DFT results

In3P2As [Imm2] was studied in PBEsol+D3, where its formation enthalpy equals -0.2 eV atom⁻¹.
ordered Sn$_{0.5}$Ge$_{0.5}$S$_{0.5}$Se$_{0.5}$ [Pmc2$_1$, #26] was studied in MACE-MPA-0 (machine-learned potential) (remark: doubtful: it includes the strain energy of another functional's geometry), where its formation enthalpy equals -0.3 eV atom⁻¹.
Mg$_2$ScV [Pmmm, #47] (ferromagnetically ordered) was studied in PBE, where its formation enthalpy equals 0.2 eV atom⁻¹.
Within PBE+D3, cubic CsGeI$_3$ is found to have a formation enthalpy of -1.2 eV atom⁻¹.
AuNaTe$_4$ [P2/c, #13] was studied in PBEsol (remark: doubtful: it includes the strain energy of another functional's geometry), where its formation enthalpy equals -0.2 eV atom⁻¹.
ordered InP$_{0.25}$As$_{0.5}$Sb$_{0.25}$ [Amm2, #38] was studied in PET-OMat-S (machine-learned potential), where its formation enthalpy equals -0.2 eV atom⁻¹.
Within PBEsol+D3(BJ), Sn$_2$ZnO$_3$ [C2/m, #12] (remark: doubtful: it includes the strain energy of another functional's geometry) is found to have a formation enthalpy of -1.3 eV atom⁻¹.
ZrVC2 [P4/mmm] was studied in MACE-MPA-0 (machine-learned potential), where its formation enthalpy equals -0.5 eV atom⁻¹.
Within PBE, MgMnSe$_2$ [P$\bar{4}$m2, #115] is found to have a formation enthalpy of -0.9 eV atom⁻¹.
Within LDA, VCo$_2$Ge [Fm$\bar{3}$m, #225] (remark: doubtful: it includes the strain energy of another functional's geometry) is found to have a formation enthalpy of -0.2 eV atom⁻¹.
Within PBEsol, ordered Cs$_{0.5}$Rb$_{0.5}$GeI$_3$ [Pm, #6] is found to have a formation enthalpy of -1.0 eV atom⁻¹.
Ba$_2$SrZr$_2$Nb$_2$O$_{12}$ [R$\bar{3}$m, #166] was studied in LAK (remark: doubtful: it includes the strain energy of another functional's geometry), where its formation enthalpy equals -3.3 eV atom⁻¹.
Within r²SCAN, Ge2Zn3As2O2 [I4/mmm] is found to have a formation enthalpy of -0.3 eV atom⁻¹.
MoP [P6$_3$/mmc, #194] was studied in SevenNet-l3i5 (machine-learned potential), where its formation enthalpy equals -0.6 eV atom⁻¹.
Within MACE-MPA-0 (machine-learned potential), ZrSiO$_4$ [Pmn2$_1$, #31] is found to have a formation enthalpy of -3.0 eV atom⁻¹. Measurements on ZrSiO4 (zircon, I41/amd) find a formation enthalpy of -2034.2 kJ/mol, or -3.5138 eV/atom (298.15 K).
Within rVV10, PbGeO$_2$ [P4/nmm, #129] is found to have a formation enthalpy of -1.2 eV atom⁻¹.